Calculated properties

formula  space group  experiment  functional  result
tetragonal BePdMn  P4/mmm  -  DFT-r2SCAN  density 7.66 g/cm³; energy above competing phases 104 meV/atom; cohesive energy 4.06 eV/atom; states at Fermi level 0.31 per eV per atom
SiO2  I-42d  SiO2 (α): cohesive energy = 1851 kJ/mol (0 K, from formation enthalpies); SiO2 (α-tridymite): density = 2.26 g/cm³  DFT-r2SCAN  density 2.99 g/cm³; energy above competing phases 94 meV/atom; cohesive energy 6.38 eV/atom
orthorhombic Ir4Si3  Pnma  -  DFT-r2SCAN  density 13.85 g/cm³; energy above competing phases 170 meV/atom; cohesive energy 6.60 eV/atom; states at Fermi level 0.39 per eV per atom
orthorhombic MoNbSrKO6  Fddd  -  DFT-r2SCAN  density 5.39 g/cm³; energy above competing phases 10 meV/atom; cohesive energy 5.90 eV/atom; states at Fermi level 0.14 per eV per atom
Ca3N2  Pnma  Ca3N2 (γ): density = 2.63 g/cm³ (X-ray)  DFT-r2SCAN  density 3.06 g/cm³; energy above competing phases 118 meV/atom; cohesive energy 4.00 eV/atom
Co3Pt4Sb  P4/mmm  -  DFT-r2SCAN  density 15.50 g/cm³; energy above competing phases 83 meV/atom; cohesive energy 5.06 eV/atom; states at Fermi level 0.41 per eV per atom
trigonal Pd15Ni2Sr7  P-3m1  -  DFT-r2SCAN  density 8.29 g/cm³; energy above competing phases 29 meV/atom; cohesive energy 4.03 eV/atom; states at Fermi level 0.37 per eV per atom
monoclinic CrMgCuLiO4  P2/m  -  r2SCAN+U  density 4.90 g/cm³; energy above competing phases 78 meV/atom
CaAlSbO4  P21/c  -  DFT-r2SCAN  density 4.15 g/cm³; cohesive energy 5.39 eV/atom
monoclinic Ca5CAs2  P21/c  -  r2SCAN+rVV10  density 3.03 g/cm³; energy above competing phases 64 meV/atom; cohesive energy 3.99 eV/atom
trigonal NiCo6Ti2Si3  P-3m1  -  DFT-r2SCAN  density 7.23 g/cm³; energy above competing phases 41 meV/atom; cohesive energy 5.22 eV/atom; states at Fermi level 0.43 per eV per atom
triclinic Ga2Ge3Bi5  P1  -  r2SCAN+rVV10  density 7.47 g/cm³; energy above competing phases 69 meV/atom; cohesive energy 3.03 eV/atom; states at Fermi level 0.12 per eV per atom